compound & symmetry & system & theory & remark & result & expt. \\
\hline
NbMoW2 & Imm2 & - & r2SCAN+SOC & - & average volume per atom 16 A^3/atom & - \\
GeSeTe & P3m1 & - & r2SCAN+rVV10 & - & DOS within ~0.2 eV of EF 0.497 states/eV per atom; mean carrier speed at the Fermi energy 5.724 10⁵ m/s & - \\
InAlN2 & Pna21 & (010) surface, 10.0 Å film & HSEsol & - & calculated VBM–CBM gap 2.4 eV & Al0.5In0.5N (alloy, wurtzite, P63mc): optical gap = 2.56 eV (film, sputtered on sapphire, degenerate n-type 10^20-10^21 cm-3, Burstein-Moss shifted) \\
infinite-layer SrCuO2 & P4/mmm & - & r2SCAN+D4+SOC & - & DOS within ~0.4 eV of EF 0.179 states/eV per atom & - \\
YScTa₂Ir₄Sb₂P₂ & Pm & - & LDA & doubtful: it includes the strain energy of another functional's geometry & ΔE_mix vs. Pm YScTa₂Ir₄Sb₄ and Pm YScTa₂Ir₄P₄ 38.82 meV atom⁻¹ & - \\
CrIrGa2 & Fm-3m & (110) surface, 8.5 Å film & PBEsol+DMFT & - & calculated VBM–CBM gap 0.0 eV & - \\
ScZrRuFe intermetallic & F-43m & (110) surface, t_film = 6.7 Å & PBEsol+DMFT & - & largest long-lived d-shell local moment in the paramagnetic state 1.762 μB; instantaneous d-shell moment (maximum over sites) 2.285 μB; effective mass enhancement 2.568 & - \\
Zr3TiNi4Ge4 & P-43m & - & HSE06 & - & ρ 7.252 g/cc; ⟨dNN⟩ 2.485 angstrom; a-axis lattice constant 5.788 angstrom; mean interatomic distance between titanium and its 4 nearest neighbouring atoms 2.442 angstrom; mean interatomic distance between zirconium and its 4 nearest neighbouring atoms 2.528 angstrom & - \\
V₂CoAl intermetallic & I4/mmm & Vac_Al⁰ center, simulation box of 32 atoms & PBEsol & - & DOS within ~0.4 eV of EF 0.944 states/eV per atom; DOS spin polarization near EF 1.59 %; net spin magnetic moment per cell 1.896 μB; largest local magnetic moment (spin contribution) 0.414 μB & - \\
LaYRuCu intermetallic & F-43m & (110) surface, t_film = 7.3 Å & r2SCAN+SOC & - & workfunction 3.2 eV & - \\
LaAl2Ge2 & P-3m1 & (11-20) surface, 6.4 Å film & PBEsol & - & workfunction 3.7 eV & - \\
ZnCu3O4 & Pm-3m & - & vdW-DF-C09 & - & bulk modulus K 202 GPa & - \\
niobium nickel arsenide (Nb₄NiAs) & P4/mcc & Ta_Nb center, 1/16 substitution & PET-OMat-S (machine-learned potential) & - & substitution energy E_sub 0.0 eV & - \\
Sc₄CNO₂ & I4/mmm & - & vdW-DF-C09 & doubtful: it includes the strain energy of another functional's geometry & heat of formation -2.6 eV atom⁻¹ & - \\
In4SeS7 & Cm & - & HSE06+D3(BJ) & - & ΔE_mix vs. C2/m InSe₂ and C2/m InS₂ 7.130 meV atom⁻¹ & - \\
TiPd₂In intermetallic & P6₃/mmc & (11-20) surface, t_film = 8.7 Å & r2SCAN+SOC & - & calculated VBM–CBM gap 0.0 eV & - \\